Computed values

Formula & Space group & Case & Method & Remark & Result \\
\hline
SiSI2 & C2/m & +1.5% uniaxial strain along [010] & PBE & - & electronic density of states near the Fermi level (within about 0.2 eV) 0.479 states/eV per atom \\
Mo$_3$S$_4$Se$_2$ & - & freestanding sheet, isotropic in-plane strain of -0.5% & LDA & doubtful & ionization energy 6.19 eV \\
hexagonal AlScIn$_2$O$_6$ & P$\bar{6}$m2 & - & PBEsol & - & stiffness matrix element C33 280.2 GPa; stiffness matrix element C44 80.87 GPa; Poisson's ratio ν$_H$ in the Hill approximation 0.323; polycrystalline longitudinal sound velocity 7.013 km/s; shear sound speed (polycrystalline) 3.583 km/s; elastic-constant Debye temperature T$_D$ 524.3 K \\
orthorhombic ordered Mg$_{0.25}$Zn$_{0.75}$O & Pmm2 & - & MACE-MPA-0+D3(BJ) (machine-learned potential) & - & mean atomic volume 12.1 Å³ per atom \\
monoclinic NiCo$_5$ & P2/m & under biaxial strain of -0.75% in the (001) plane & WC & - & electronic density of states near the Fermi level (within about 0.2 eV) 1.074 states/eV per atom; near-E$_F$ spin polarization -70.83 %; largest single-site spin moment (m$_{max}$) 1.686 μ_B \\
hexagonal HfSiC$_2$ & P6$_3$mc & - & PBE & - & CBM effective mass 0.52 mₑ \\
rhombohedral GaScMg$_3$O$_6$ & R3m & - & PBEsol & - & D$_{calc}$ 3.721 g cm⁻³; nearest-neighbor distance averaged over all atoms 1.967 angstrom; a-axis lattice constant 3.290 angstrom; length of lattice vector c 40.49 angstrom; Sc-site bond length averaged over the 6 nearest neighbours 2.152 angstrom \\
Li2VNbO6 & P4/m & - & SevenNet-l3i5 (machine-learned potential) & - & mean atomic volume 10.9 Å³ per atom \\